Task: estimate the LDA result for the Cu-Ni-Sn compound Cu$_{2}$NiSn (P4/nmm, no. 129) (on the lattice of Ag2NiSn).
Answer: N(E) within ~0.2 eV of E$_{F}$ 0.545 states/eV per atom

Q: What does PBEsol give for MnPd5P (P4/mmm)?
A: The average volume per atom is 14.5 Å3/atom.